Calculated properties

[DFT-PBEsol] β-Si3N4(0001) surface terminated with 6.0 NH2 and 6.0 NH per nm², band of the antisymmetric Mo-F stretch of F bonded to Mo (mixed with the motion of the slab's own bonds; 2 modes per cell) at the reacting site after the step N-H* + MoF6 → N-MoF5* + HF, cell area 1.5 nm² (remark: not checked against measurements; other bonds also changed, which the equation doesn't show; the product may have lower forms; less sure, as it couples to atoms that were held): IR intensity per cell from the dynamic dipole normal to the surface = 5.8 km/mol
[rev-vdW-DF2] α-cristobalite SiO2(101) surface with 4.9 NH2/nm², band of the Si-N stretch of NH2 bonded to Si (one mode per cell) at the reacting site before the step N-H* + SiMe3(NMe2) → N-SiMe3* + HNMe2, cell area 1.6 nm² (remark: not checked against measurements; one of several forms of this termination): IR intensity per cell from the dynamic dipole normal to the surface = 48 km/mol